Simulation summary

GGA-PBEsol gives the UNa2S3(010) surface (C2/m, no. 12) (film 17.8 angstroms in thickness) a largest spin moment on one atom of 1.927 μB.